DFT results

When a slab cut parallel to the (001) plane of Pd₄PtRh (about 13 Å thick, orientation given in the ordered crystal's axes, with copper in place of the outermost palladium) is calculated with PBEsol, the electronic density of states near the Fermi level (within about 0.2 eV) is 1.888 states/eV per atom, the near-E_F spin polarization is -3.76 % and the largest single-site spin moment (m_max) is 0.769 μ_B. When the (010) surface plane of BiPd₂Ca₂ [C2/c] (thickness t = 5.6 Å) is calculated with r²SCAN+SOC (remark: doubtful), the electronic density of states near the Fermi level (within about 0.2 eV) is 0.415 states/eV per atom. When Ga₄N₃P [Pmn2₁] is calculated with DSH, the calculated largest eigenvalue gap in the neighborhood of the Fermi level is 2.692 eV and the calculated E_LUMO − E_HOMO is 2.692 eV. We ran HSE06 on Al₄Cu₃Ti₇ [P4mm] and found that its electronic density of states near the Fermi level (within about 0.4 eV) is 0.652 states/eV per atom. We ran r2SCAN on a Re_W center (site 1 of 3) in Rh₅W₃ [Amm2] (1 of 12 replaced) and found that its cell parameter a is 4.386 Å, its lattice parameter b is 5.460 Å, its unit-cell edge length c is 9.566 Å, its mean dopant–neighbour distance over the 12 closest atoms is 2.715 Å and its relative change in mean atomic volume is -0.224 %. We ran PET-OMat-S (machine-learned potential) on YLu₃As₂SbBi [Pm] and found that its volume is 26.5 A^3/atom. We ran r²SCAN+rVV10 on CdReMn₂Ge₂ [Cccm] and found that its volume is 17.6 A^3/atom. When an In_Cd center in Cd₂Th [P6/mmm] (16.7% In substitution) is calculated with r2SCAN, the electronic density of states near the Fermi level (within about 0.4 eV) is 0.734 states/eV per atom. We ran HSEsol on the (110) surface of Ti3W2Zn [P4/mmm] (6.7 Å film) and found that its calculated energy band gap is 0.00 eV. When Zn₃HgMg₂S₆ [Cm] is calculated with B1WC, the calculated largest eigenvalue gap in the neighborhood of the Fermi level is 2.677 eV and the calculated E_LUMO − E_HOMO is 2.677 eV. When SnZrS₂Te₂ [Pm] is calculated with r²SCAN+D3(BJ), the cell parameter a is 6.487 Å, the lattice parameter b is 3.798 Å, the unit-cell edge length c is 6.836 Å, the D_calc is 5.219 g/cc, the average nearest-neighbor distance is 2.663 Å and the lattice angle β of the conventional cell is 91.07 degrees. We ran PBEsol+D3(BJ) on KHSe₃ [P1̄] and found that its calculated energy band gap is 0.67 eV. We ran MACE-MPA-0 (machine-learned potential) on the (110) surface plane of Al₄CuNi₂Pt [P4mm] (thickness t = 6.2 Å) and found that its surface energy σ is 1.23 J/m2. We ran v2-sregTM on the (110) surface plane of Ag₂ZrHf [P4mm] (thickness t = 7.3 Å) and found that its calculated energy band gap is 0.00 eV. We ran PBEsol on the (112̄0) surface plane of PtB [P3̄m1] (thickness t = 4.6 Å) and found that its surface energy σ is 2.07 J/m2. When the (001) surface plane of TaTiSb [I4/mmm] (thickness t = 14.3 Å) is calculated with PBEsol, the calculated energy band gap is 0.00 eV. When the (112̄0) surface plane of In₄Ag₂RhBa [R3̄m] (thickness t = 9.2 Å) is calculated with r2SCAN, the average nearest-neighbor distance is 2.864 Å, the slab thickness between the outermost nuclei is 7.604 Å and the minimum distance between any two atoms is 2.681 Å. We ran LDA on YAsS4 [P-1] and found that its calculated minimum direct band gap is 1.495 eV. We ran HSE06 on Pb substituting for Pt in RuPtNiAl3 [P4mm] (1 in 4) and found that its energy of substitution is 5.04 eV. When a neutral Bᵢ center in GaBa₆Sb₂ [P31m] (27-atom cell, chemical potentials of the pure elements) is calculated with r2SCAN, the E_f is 0.68 eV. We ran LDA on an ultrathin sheet of Re₂SSeTe₂ [P1̄] (3-layer) and found that its IP is 5.07 eV. We ran vdW-DF-C09 on the (101̄1) surface plane of Cu₃Si₂ [R3̄m] (thickness t = 4.6 Å) and found that its calculated energy band gap is 0.00 eV. When Cr₅W [C2/m] is calculated with r2SCAN, the minimum distance between any two atoms is 2.426 Å. We ran r²SCAN+rVV10 on a neutral Xe interstitial in RaMnTeO6 [P312] (27-atom cell) and found that its total magnetic moment per cell is 9 μ_B and its largest single-site spin moment (m_max) is 2.600 μ_B.